formula, symmetry, system, functional, remark, result
LaVS₃, "Pnma, #62", "double counting: following, kelvin: 600", "PBEsol+DMFT at 600 K, paramagnetic", -, gap of the paramagnet by DMFT 0.0 eV; paramagnet's largest lasting local moment along one axis by DMFT 1.9 μB; largest instantaneous local moment along one axis by DMFT 2.36 μB
LiHfPtAl, F-43m, -, r²SCAN, -, volume 15.6 Å³/atom
W₃ReB₄, "Amm2, #38", -, r²SCAN, -, volume 10.2 Å³/atom
YNiSi, "Pnma, #62", -, r²SCAN, -, density 5.73 g/cm³; energy above competing phases 9 meV/atom; cohesive energy 5.31 eV/atom; states at Fermi level 0.55 per eV per atom
TiVNi, "Cmcm, #63", ISPIN = 1, r²SCAN, -, bulk modulus 181 GPa
Cu2Sb-type MnZnSb, P4/nmm, -, r²SCAN+rVV10, -, energy of formation -0.13 eV/atom
TaSiCl₈, "P1̄, #2", -, r²SCAN+rVV10, -, energy of formation -1.55 eV/atom
Cs₃VSe₄, "Pnma, #62", -, r²SCAN+rVV10, -, net moment 0.00 μB/atom
La₃HfAs₅, "P6₃/mcm, #193", -, r²SCAN, -, net moment 0.00 μB/atom
TlMnIO₆, "P312, #149", -, r²SCAN, -, energy of formation -0.98 eV/atom
BaGeOS₂, "Ama2, #40", -, r²SCAN+rVV10, -, volume 24.6 Å³/atom
double perovskite Cs₂NaLuCl₆, -, -, r²SCAN with spin-orbit coupling, -, spin splitting at the valence edge in r2SCAN 0.000 meV; Rashba coefficient of the valence edge in r2SCAN 0.00 eV Å; split-off energy of the conduction edge in r2SCAN 0.175 eV; spin splitting at the conduction edge in r2SCAN 0.000 meV; Rashba coefficient of the conduction edge in r2SCAN 0.00 eV Å
AlSeCl, Pnnm, -, r²SCAN+rVV10, -, volume 25.5 Å³/atom
OsAsTe, P21/c, -, r²SCAN with spin-orbit coupling, -, spin splitting at the valence edge in r2SCAN 0.000 meV; Rashba coefficient of the valence edge in r2SCAN 0.00 eV Å; spin splitting at the conduction edge in r2SCAN 0.000 meV; Rashba coefficient of the conduction edge in r2SCAN 0.00 eV Å; valley splitting of the valence edge in r2SCAN 0.000 meV
Lu2MgPtO6, P21/c, -, HSE06, -, computed least direct gap 4.03 eV
K₃Fe₄Cl₁₂, "P1, #1", -, r²SCAN+U+rVV10, -, energy of formation -1.49 eV/atom
Na₂BeGe₃, "Pmmn, #59", -, r²SCAN+rVV10, -, volume 21.2 Å³/atom
LiBaSb, Pnma, -, r²SCAN, -, density 4.73 g/cm³; energy above competing phases 10 meV/atom; cohesive energy 3.19 eV/atom
AuP, "Imma, #74", -, HSE06, -, computed band gap 1.14 eV
NaCu₃TiSe₄, "P4̄3m, #215", -, r²SCAN, -, energy of formation -0.80 eV/atom
CsVN2, Cmce, -, r²SCAN, -, net moment 0.00 μB/atom
Ir2NiSi, Pnma, -, r²SCAN, -, net moment 0.00 μB/atom
Rb₅Au₄S₈Cl, "Pmmm, #47", -, r²SCAN, -, volume 28.0 Å³/atom
MnCo₃, "Fm3̄m, #225", -, r²SCAN, -, density 8.36 g/cm³; cohesive energy 4.45 eV/atom; states at Fermi level 0.65 per eV per atom
Li5CuO4, C2/m, -, HSE06, -, computed least direct gap 1.61 eV
CaBe₅N₄, "I4̄, #82", -, PBE, -, net moment 0.00 μB/atom
Pr₂NiCrO₆, "P2₁/c, #14", -, r²SCAN+U, -, volume 11.7 Å³/atom
Rb₃CrI₅F, "Pm, #6", -, r²SCAN+rVV10, -, net moment 0.00 μB/atom
NaMgGaP₂, "P3m1, #156", -, HSEsol, -, energy of formation -0.56 eV/atom
RbVO₂F, "Pmm2, #25", -, r²SCAN+rVV10, -, largest atomic moment 0.64 μB; magnetisation 0.00 T; lead of parallel spins over the best other order -24.7 meV per magnetic atom
Mg₂Cd₃S₅, "R3m, #160", -, r²SCAN+rVV10, -, energy of formation -1.13 eV/atom
Ra₂P₂PoS₅, "P1̄, #2", -, r²SCAN+rVV10, the crystal is unstable, energy to give off solid S 0.15 eV per S atom